A C atom (in C5H7O2; bonded to O and 2 C; one of 2 alike) of reacted acetylacetone (enol) (split into C5H7O2 (on Ga) and H (on O)) on pristine β-Ga₂O₃(010) (coverage 0.73 per nm²) was studied in PBEsol ΔSCF on r2SCAN+rVV10 geometries (remark: its lab check passed, but had no case like this; the surface is metastable, as it has a lower form; other products may be lower; less sure, as electrons probably drifted into a level that the hole pulls down), where its C 1s XPS binding energy referred to the vacuum level of the surface before adsorption and calibrated to a single measured peak equals 293.19 eV.
Within r2SCAN, shear displacement of 1/6[112̄] across the (111) slip plane in gallium(III) phosphide (GaP) (No. 216) (in the glide set) is found to have a magnitude of the slip vector of 2.226 Å.
gaseous OsOCl (name: chlorooxoosmium) was studied in ωB97X-D3(BJ), where its zero-point vibrational energy equals 0.102 eV.
Within HSE06 on r2SCAN geometries, aluminium oxide (Al₂O₃) (No. 167) (corundum-type structure, in compression along [2-1-10], other stresses relaxed) (remark: on a coarse k-mesh that may miss the band edges) is found to have a band-gap energy at the highest point of the r2SCAN stress–strain curve of 7.60 eV.
Within r2SCAN + spin-orbit coupling + Boltzmann transport with a constant mean free path, SrGaSn (No. 194) (r2SCAN structure) (remark: the same calculation in r2SCAN missed its lab check; so anisotropic that a polycrystal's value can lie far from the mean) is found to have a 295 K Hall concentration (unsigned, from the mean Hall coefficient) of 0.333 ×10²² cm⁻³ and a carrier Hall mobility normalised to a mean free path of 1 nm at 295 K of 2.73 cm²/(V s).
The reaction Si(OH)(OtBu)3 → Si(OtBu)3* + OH* (Si(OH)(OtBu)3 = tris(tert-butoxy)(hydroxy)silane) on bare W(110) (1.13 nm² cell) was studied in rev-vdW-DF2//r2SCAN+rVV10 (remark: not checked against measurements), where its E(adsorbed products) − E(separated reactants) equals -2.13 eV.
The reaction Mg(C5H5)2(g) + H* → MgC5H5* + C5H6(g) (exchange with a surface group; the molecule's C atom bonds to the surface group's H atom, and the rest of the molecule stays on the surface) at a surface N adatom on H-covered Al0.25Ga0.75N(0001)-2×2 with N adatoms (1.04 nm² cell) was studied in r2SCAN+rVV10 (remark: one random arrangement of the alloy; the saddle covers only a later part of the step), where its Bader atomic charge Q(N) of the reacting atom in the transition-state structure equals -1.86 e, its Bader atomic charge Q(H) of the reacting atom in the transition-state structure equals 0.29 e and its Bader atomic charge Q(Mg) of the reacting atom in the transition-state structure equals 1.71 e.
tin-doped HfO₂ in the polar Pca2_1 phase, Sn on 6.25% of cation sites (stress-free, one quasi-random Hf30Sn2O64 cell, uniform polarization reversal with oxygen crossing the cation planes, through Pbcm) was studied in r2SCAN (remark: not checked against measurements), where its polarisation switching barrier equals 180.7 meV per formula unit, its energy of the polarization-reversed state with respect to the starting state, for a fixed dopant arrangement equals 0.1 meV per formula unit and its spontaneous polarisation along c, taken as half the switched charge equals 71.2 μC/cm2.
a single Mo atom adsorbed on Co(0001) at a biaxial strain of −3% was studied in RPBE (remark: not checked against measurements), where its hopping diffusion barrier E_hop along the lowest-barrier direction equals 0.269 eV.
Within HSE06 on r2SCAN+rVV10 geometries, GaN:Mg (layered hexagonal, planarity enforced, Mg = 12.5% of cations, compensating V_N = 4.17% of N sites) (stress-free, one quasi-random Ga42Mg6N46 cell) (remark: not checked against measurements) is found to have a ΔE vs. wurtzite (B4) of 363.8 meV per formula unit.
Within optB88-vdW//r2SCAN+rVV10, the reaction MoCl5 → MoCl4* + Cl* at a full inhibitor layer of acetic acid (bound by AcOH + OH* → C2H3O2* + H2O; 3.8 per nm²), less one molecule per cell, on disordered RuO2 layer on Ru(0001), with 3.8 OH per nm² (a model of ruthenium's native oxide) (1.57 nm² cell) (remark: not checked against measurements; its electronic state is in doubt; one patch of a glass that a learned potential made; the reference layer relaxed to a lower form) is found to have a transition-state energy relative to the separated reactants of -1.54 eV, a reaction barrier from the adsorbed state of 0.30 eV, a change in transition-state energy due to the inhibitor (inhibited − uninhibited, most favorable site on each) of 0.45 eV and an E(adsorbed products) − E(separated reactants) of -1.87 eV.
Within transition-state theory on r2SCAN+rVV10, Mo/Nb(100) (single adatom) (remark: this method missed its lab check on barriers) is found to have a single-path hopping rate in the most favourable direction at 25 °C of 1.3e-08 s⁻¹, a single-path hopping rate in the most favourable direction at 100 °C of 0.00017 s⁻¹, a single-path hopping rate in the most favourable direction at 250 °C of 8.9 s⁻¹ and a single-path hopping rate in the most favourable direction at 400 °C of 3700 s⁻¹.